## monoclinic hafnium oxide [P2₁/c, monoclinic], La–W complex (La(Hf)–W(Hf)), charge 0, spin 1/2, about C1 symmetry, nucleus: Hf with 7 O at 2.04 to 2.39 Å, 3.47 Å from the atom with the most spin
PBEsol on HSE06 geometries results
remark: hardly checked against measurements for such a metal; the isotropic part lacks core polarization
isotropic hyperfine coupling constant of ¹⁷⁷Hf: 7.04 MHz
¹⁷⁷Hf anisotropic hyperfine parameter b (A∥ = a + 2b): 0.77 MHz